Formula & Case & Theory & Remark & low-frequency dielectric constant for E ⊥ c, clamped cell & Static dielectric tensor component ε33 at fixed strain \\
\hline
zinc- and niobium-codoped wurtzite GaN, with 4.17% and 2.08% of cation sites occupied, respectively & no applied stress, one SQS realization with cell contents Ga₄₅Zn₂NbN₄₈ & DFT (LDA) & not checked against measurements & 10.16 & 11.39 \\
scandium-doped wurtzite GaN (16.7% of cation sites) with dopants filling consecutive basal planes in turn & Ga₄₀Sc₈N₄₈ supercell, zero stress & DFT-r2SCAN & not checked against measurements & 10.37 & 11.23 \\
GaN (wurtzite), O content 12.5% of anion sites, compensating cation vacancies 4.17% of cation sites & Ga₄₆N₄₂O₆ supercell, zero stress & DFT-r2SCAN & not checked against measurements & 9.24 & 10.47 \\
wurtzite GaN with Y on 25% of the cation sites & stress-free, one quasi-random Ga36Y12N48 cell & DFT-PBEsol & not checked against measurements & 11.72 & 14.54 \\
lanthanum-doped wurtzite GaN (8.33% of cation sites) & (0001) growth plane, -1% biaxial strain, disorder represented by a single quasi-random Ga₄₄La₄N₄₈ supercell & r2SCAN+rVV10 & not checked against measurements & 10.88 & 12.30 \\
gadolinium-doped wurtzite AlN (16.7% of cation sites) & no applied stress, one SQS realization with cell contents Al₄₀Gd₈N₄₈ & DFT-HSE06 & - & 9.27 & 11.39 \\
ZnO in the wurtzite structure & (0001) thin film under -1% biaxial strain & DFT-r2SCAN & not checked against measurements & 8.64 & 9.43 \\
lithium- and scandium-codoped wurtzite ZnO, with 16.7% and 16.7% of cation sites occupied, respectively & no applied stress, one SQS realization with cell contents Zn₃₂Li₈Sc₈O₄₈ & r2SCAN+rVV10 & not checked against measurements & 9.01 & 13.44 \\
zinc- and silicon-codoped wurtzite GaN, with 16.7% and 16.7% of cation sites occupied, respectively & no applied stress, one SQS realization with cell contents Ga₃₂Zn₈Si₈N₄₈ & r2SCAN+rVV10 & not checked against measurements & 9.94 & 10.88 \\
wurtzite GaN with Mg on 16.7% of the cation sites and Hf on 16.7% of the cation sites & (0001) film at -2% biaxial strain, one quasi-random Ga32Mg8Hf8N48 cell & DFT-r2SCAN & not checked against measurements & 9.85 & 11.50 \\
lanthanum-doped wurtzite Al₀.₇₅Sc₀.₂₅N (8.33% of cation sites) & no applied stress, one SQS realization with cell contents Al₃₂Sc₁₂La₄N₄₈ & DFT-HSE06 & - & 10.49 & 14.46 \\
lanthanum-doped wurtzite Al₀.₇₅Sc₀.₂₅N (4.17% of cation sites) & no applied stress, one SQS realization with cell contents Al₃₄Sc₁₂La₂N₄₈ & DFT (LDA) & - & 10.36 & 13.61 \\
boron- and yttrium-codoped wurtzite AlN, with 16.7% and 16.7% of cation sites occupied, respectively & no applied stress, one SQS realization with cell contents Al₃₂B₈Y₈N₄₈ & DFT (LDA) & - & 11.36 & 13.79 \\
wurtzite AlN with Be on 4.17% of the cation sites and Sn on 4.17% of the cation sites & stress-free, one quasi-random Al44Be2Sn2N48 cell & DFT-PBEsol & - & 8.62 & 10.18 \\
magnesium- and tantalum-codoped wurtzite AlN, with 25% and 12.5% of cation sites occupied, respectively & (0001) growth plane, +3% biaxial strain, disorder represented by a single quasi-random Al₃₀Mg₁₂Ta₆N₄₈ supercell & r2SCAN+rVV10 & not checked against measurements & 9.39 & 13.29 \\
magnesium- and zirconium-codoped wurtzite GaN, with 8.33% and 8.33% of cation sites occupied, respectively & (0001) growth plane, -2% biaxial strain, disorder represented by a single quasi-random Ga₄₀Mg₄Zr₄N₄₈ supercell & r2SCAN+rVV10 & not checked against measurements & 9.74 & 11.70 \\